First-principles data

r2SCAN on HSE06 geometries run on HZO (HfZrO4) [Pc], yttrium-vacancy pair (Y_Zr–V_O), polar orthorhombic phase, Hf and Zr in alternate (001) planes, charge 0, spin 1/2, on the O site with 1 Hf and 2 Zr at a mean 2.11 Å, about C1 symmetry, nucleus: O with 2 Zr at 2.06 to 2.28 Å and 2 Hf at 2.13 to 2.25 Å, 5.48 Å from the atom with the most spin finished: quadrupole coupling eQVzz/h of ¹⁷O = -1.13 MHz, net spin on the atom (in its Voronoi cell) = 0.011 electrons
DD-PBE0 on HSE06 geometries run on rutile titanium dioxide, magnesium-vacancy pair (Mg_Ti–V_O), charge -1, spin 1/2, about C1 symmetry, nucleus: O with 2 Ti at 1.83 to 1.97 Å and 1 Mg at 1.97 Å, 1.97 Å from the atom with the most spin (remark: the sign means little, as η is near 1) finished: quadrupole coupling eQVzz/h of ¹⁷O = -1.93 MHz